{"formula": "Bi14Fe12O39", "sg": "C2", "xc": "r2SCAN+rVV10", "net moment [μB/atom]": 0.0}
{"formula": "S2N2", "sg": "P21/c", "xc": "HSE06+D3", "net moment [μB/atom]": 0.0}
{"formula": "titanium tantalum carbide (Ti2TaC)", "sg": "Cmmm", "xc": "r2SCAN meta-GGA", "net moment [μB/atom]": 0.0}
{"formula": "intermetallic SrBi3", "sg": "Pm-3m", "xc": "r2SCAN meta-GGA", "net moment [μB/atom]": 0.0}